Computed values

formula; symmetry; case; theory; remark; result
zincite (ZnO); -; P-for-O substitution, charge 0, spin 1/2, about C1 symmetry, nucleus: Zn with 3 O at 1.94 to 1.97 Å and 1 P at 2.27 Å, 2.27 Å from the atom with the most spin; PBEsol on HSE06 geometries; the isotropic part lacks core polarization; "a_iso(⁶⁷Zn) 9.85 MHz; Zn-67 anisotropic HFCC A_dip (A∥ = A_iso + 2A_dip) 5.23 MHz"
w-AlN:(Si,C) with Si substituting 8.33% of cations and C substituting 8.33% of anions; -; stress-free, one quasi-random Al44Si4C4N44 cell, single domain; PBEsol; the same calculation in r2SCAN+rVV10 missed its lab check; "d33 6.1 pm/V; d31 -2.5 pm/V; d15 -2.9 pm/V; piezoelectric strain coefficient d33,f of a laterally clamped film, along c 4.61 pm/V"
zinc-blende InP; F-43m; Au on In's site, net spin 1 μB at charge -1 and 0 μB at charge -2; HSE06; -; "generalized coordinate change ΔQ, charge states -1/-2 2.59 amu^½ Å; largest atomic displacement between the -1 and -2 charge states 0.08 angstrom"
reaction Si2H6* → 2 SiH3* on Si-terminated MnP-type RhSi(011) (axes b < a < c); -; -; r2SCAN+rVV10//rev-vdW-DF2; not checked against measurements; reaction energy at infinite separation of the adsorbed species -1.59 eV
tetragonal (P42/nmc) ZrO2 with Ce on 6.25% of the cation sites; -; clamped to the polar phase's (001) plane at +1% biaxial strain, in its own lowest orientation, one quasi-random Zr30Ce2O64 cell; HSE06 on r2SCAN+rVV10 geometries; the same calculation in r2SCAN+rVV10 missed its lab check; total energy difference with respect to the Pca2_1 ferroelectric film 32.2 meV per formula unit
amorphous In-Ga oxide (In:Ga = 1:1); -; O atom (neighbours In at 2.00 Å (which has 4 O), In at 2.04 Å (5 O)), defect-free, quenched sample 4, 1 eV broadening, energy scale calibrated to ZnO's measured peak; LAK with a full core hole on r2SCAN geometries; "such values missed their lab check; a learned potential made the glass"; "O K-edge absorption onset at a cross section of 0.25 Mb 529.88 eV; normalized first moment of the O K-edge XAS spectrum over 528–548 eV 538.21 eV; 1st peak energy in O K-XANES (of 5 peaks) 532.2 eV; photon energy of O K-edge absorption peak 2 of 5 533.9 eV; hν at O K-edge XAS peak 3 of 5 536.1 eV; position of the 4th of 5 absorption peaks at the O K edge 538.8 eV"
H-covered Si(001)-2×1, with one As atom as the first atom's partner in its dimer; -; reaction H* + H* → H2(g) (recombinative desorption) at neighbouring atoms of two dimers in one row (Si-H and Si-H), no H on As, 2.36 nm² cell; r2SCAN+rVV10; -; "transition-state interatomic distance of the H–H bond made in the reaction 0.80 angstrom; R(Si-H) in the transition-state geometry, shorter of the two bonds broken 2.29 angstrom; transition-state interatomic distance of the Si–H bond broken in the reaction, larger of two values 2.31 angstrom; lower bound on the imaginary frequency of the transition state 307 1/cm"
tetragonal ZrO2; -; Hf-for-Zr substitution, with the pure elements as reservoirs; rev-vdW-DF2 with HSE06 band edges; not checked against measurements; "formation energy ΔE_f with the Fermi level at the center of the bandgap -0.06 eV; energetically most favorable charge state, Fermi level halfway between VBM and CBM 0.00 e"
Si₂Ge≡Si• centre near the interface of SiO2 on Si0.75Ge0.25(110) pseudomorphically strained to Si; -; 0.9 Å into the Si0.75Ge0.25 from interface 2; HSE06; "one site in one model; one charge is only metastable; this method failed its lab check on Si and SiC"; "(+1/0) charge transition level above the VBM of Si0.75Ge0.25 -0.03 eV; trap level (+1/0) below E_C of Si0.75Ge0.25 0.93 eV; +1/0 CTL referenced to the VBM of amorphous SiO2 3.84 eV; trap level (+1/0) below E_C of a-SiO2 3.64 eV"
gas-phase dissociative electron attachment e⁻ + InH(OMe)2 → In(OMe)2 + H⁻; -; -; CCSD(T)//ωB97X-D3(BJ); not checked against measurements; thermodynamic threshold (T = 0 K) 2.20 eV
the reaction TaCp(CO)3* → Ta(CO)3* + (Cp)* on Si-terminated TaSi2(10-12); -; -; harmonic transition-state theory on RPBE//rev-vdW-DF2; "the surface itself rearranges; the barrier may be far too high, as the path may not begin at the reactant's lowest pose; no saddle was found on the path"; "log10 of the forward rate constant in s⁻¹ at 200 °C -1.7; log10 of the forward rate constant in s⁻¹ at 300 °C 1.2; log10 of the forward rate constant in s⁻¹ at 400 °C 3.3; base-10 logarithm of the per-site reverse rate constant in s⁻¹ at 300 °C and unit coverages -0.8"
a-InGaZnO (In:Ga:Zn = 1:1:2); -; "O atom (of a hydroxyl; neighbours Ga at 1.93 Å (which has 4 O), Zn at 2.06 Å (4 O), Zn at 2.23 Å (5 O); H at 0.995 Å; 0.99 Å from the defect) at an O vacancy holding two H (charge +2; as one H on metal and a hydroxyl; the missing O was bonded to 1 In, 1 Ga and 2 Zn; nearest metals In at 2.0 Å, Zn at 2.2 Å, Zn at 2.4 Å, Ga at 2.6 Å and Zn at 3.5 Å)"; HSE06 ΔSCF on r2SCAN geometries; "a learned potential made the glass; includes a lasting rearrangement of the glass; without the cell's charged background, about 0.2 eV higher per unit of positive charge"; O 1s binding energy relative to the average for oxygen in the defect-free film 1.83 eV
gaseous BCl2(NSi2H6)⁺; -; doublet, cation of: dichloro(disilylamino)borane; ωB97X-D3(BJ); -; ZPVE 1.719 eV
the reaction Ru(acac)2(CO)2(g) → Ru(s) + 5/2 C2H4(g) + 6 CO(g) + CH4(g); -; acac: acetylacetonate; RPBE//rev-vdW-DF2; this method missed its lab check, putting depositions too far uphill; "E_elec(products) − E_elec(reactants) 5.91 eV; reaction free energy at 200 °C with each gas at 1 bar -1.09 eV; reaction free energy at 300 °C with each gas at 1 bar -2.40 eV; reaction free energy at 400 °C with each gas at 1 bar -3.70 eV"
Mo deposition on the (110) face of Mo via thermal ALD half-cycles of Mo(acac)3 and N2H4; -; doses: 10 Pa for 2 s then 100 Pa for 10 s, with 5 s purges, acac: acetylacetonate; a mean-field microkinetic model on rev-vdW-DF2 (worse than guessing on published processes); "this model missed its lab check; the precursor already loosens a ligand as it lands; the model has no sink for the precursor's carbon, so any that stays limits growth; saturation is unsure, as dense layers rebuild the surface; no growth of Mo, with solid C favoured; that may be false, as this functional puts deposition too far uphill; not yet steady"; "net GPC (Mo, 100 °C) 0.00 atoms/nm²; net GPC (Mo, 300 °C) 0.00 atoms/nm²"
SiO2; -; struck O lattice atom, α-quartz structure, bonded to 2 Si, 180-atom cell at 0 K, kicked along [-0.37 -0.63 1 -0.83], 23° from pointing at a bonded neighbour, on a line that passes 0.6 Å from the Si atom 1.5 Å ahead; r2SCAN molecular dynamics; -; "maximum kinetic energy of any atom other than the PKA at a recoil energy of 32.6 eV 14.5 eV; maximum kinetic energy of any atom other than the PKA at a recoil energy of 35.7 eV 15.9 eV; maximum kinetic energy of any atom other than the PKA at a recoil energy of 39.1 eV 17.3 eV; maximum kinetic energy of any atom other than the PKA at a recoil energy of 42.8 eV 18.7 eV"